Calculated properties

With detailed balance with unit sticking on r2SCAN+rVV10//rev-vdW-DF2, we obtain for SiCl<sub>3</sub>OCH<sub>3</sub>* on Si-terminated ZrSi<sub>2</sub>(021) (c < a < b) (remark: the same calculation in rev-vdW-DF2 missed its lab check on binding energies; an adsorbed state has a lower form, perhaps behind a barrier) a log10 k<sub>des</sub> (s⁻¹) at 200 °C of 12.5, a log10 k<sub>des</sub> (s⁻¹) at 300 °C of 13.2 and a log10 k<sub>des</sub> (s⁻¹) at 400 °C of 13.6.

With detailed balance with unit sticking on rev-vdW-DF2, we obtain for CH3OH adsorbed on Al-terminated Ni2Al3(10-11) (remark: this method missed its lab check on binding energies) a log10 k<sub>des</sub> (s⁻¹) at 200 °C of 6.8, a log10 k<sub>des</sub> (s⁻¹) at 300 °C of 8.3 and a log10 k<sub>des</sub> (s⁻¹) at 400 °C of 9.4.

Calculations on AlF<sub>2</sub>I adsorbed on Al-terminated D023-ZrAl<sub>3</sub>(110) with detailed balance with unit sticking on r2SCAN+rVV10//rev-vdW-DF2 (remark: the same calculation in rev-vdW-DF2 missed its lab check on binding energies) yield a log10 k<sub>des</sub> (s⁻¹) at 200 °C of -9.9, a log10 k<sub>des</sub> (s⁻¹) at 300 °C of -5.1 and a log10 k<sub>des</sub> (s⁻¹) at 400 °C of -1.8.

With detailed balance with unit sticking on rev-vdW-DF2, we obtain for CH3CH2CHCH2 adsorbed on Rh(100) (remark: this method missed its lab check on binding energies) a log10 k<sub>des</sub> (s⁻¹) at 200 °C of 1.1, a log10 k<sub>des</sub> (s⁻¹) at 300 °C of 3.9 and a log10 k<sub>des</sub> (s⁻¹) at 400 °C of 5.8.

With detailed balance with unit sticking on optB88-vdW//rev-vdW-DF2, we obtain for AlCl adsorbed on the Al/Ru-terminated RuAl(110) surface (remark: the same calculation in rev-vdW-DF2 missed its lab check on binding energies) a log10 k<sub>des</sub> (s⁻¹) at 200 °C of -14.8, a log10 k<sub>des</sub> (s⁻¹) at 300 °C of -9.5 and a log10 k<sub>des</sub> (s⁻¹) at 400 °C of -5.8.

With detailed balance with unit sticking on rev-vdW-DF2, we obtain for a SiH<sub>3</sub>N(CH<sub>3</sub>)<sub>2</sub> surface species on NiSi(010) with Ni and Si in the outermost layer (axis lengths b < a < c) (remark: this method missed its lab check on binding energies; some starts fell apart, so it may be short-lived) a log10 k<sub>des</sub> (s⁻¹) at 200 °C of 1.1, a log10 k<sub>des</sub> (s⁻¹) at 300 °C of 4.2 and a log10 k<sub>des</sub> (s⁻¹) at 400 °C of 6.4.

With detailed balance with unit sticking on r2SCAN+rVV10//rev-vdW-DF2, we obtain for Al(dmap)Cl2 adsorbed on Al-terminated NiAl(100) (dmap: 1-dimethylamino-2-propoxide) (remark: the same calculation in rev-vdW-DF2 missed its lab check on binding energies) a log10 k<sub>des</sub> (s⁻¹) at 200 °C of -11.1, a log10 k<sub>des</sub> (s⁻¹) at 300 °C of -6.0 and a log10 k<sub>des</sub> (s⁻¹) at 400 °C of -2.4.

Calculations on Hhfac adsorbed on Ir(100) (Hhfac: hexafluoroacetylacetone (enol)) with detailed balance with unit sticking on rev-vdW-DF2 (remark: this method missed its lab check on binding energies) yield a log10 k<sub>des</sub> (s⁻¹) at 200 °C of -6.0, a log10 k<sub>des</sub> (s⁻¹) at 300 °C of -1.5 and a log10 k<sub>des</sub> (s⁻¹) at 400 °C of 1.6.

Calculations on Al(CH3CH(CH2)CH3)3 adsorbed on Al/Cu-terminated η2-CuAl(001) (axes b < c < a) with detailed balance with unit sticking on rev-vdW-DF2 (remark: this method missed its lab check on binding energies; a pose with a barely broken bond is lower; some starts fell apart, so it may be short-lived) yield a log10 k<sub>des</sub> (s⁻¹) at 200 °C of 3.0, a log10 k<sub>des</sub> (s⁻¹) at 300 °C of 5.7 and a log10 k<sub>des</sub> (s⁻¹) at 400 °C of 7.6.

With detailed balance with unit sticking on rev-vdW-DF2, we obtain for C<sub>2</sub>H<sub>2</sub> adsorbed on θ-CuAl<sub>2</sub>(101) (Al/Cu-terminated) (remark: this method missed its lab check on binding energies) a log10 k<sub>des</sub> (s⁻¹) at 200 °C of -3.8, a log10 k<sub>des</sub> (s⁻¹) at 300 °C of -0.2 and a log10 k<sub>des</sub> (s⁻¹) at 400 °C of 2.3.

Calculations on the PF<sub>3</sub> adsorbate on a Mo/Si-terminated (110) slab of tetragonal MoSi<sub>2</sub> with detailed balance with unit sticking on optB88-vdW//rev-vdW-DF2 (remark: the same calculation in rev-vdW-DF2 missed its lab check on binding energies) yield a log10 k<sub>des</sub> (s⁻¹) at 200 °C of -1.1, a log10 k<sub>des</sub> (s⁻¹) at 300 °C of 1.9 and a log10 k<sub>des</sub> (s⁻¹) at 400 °C of 4.0.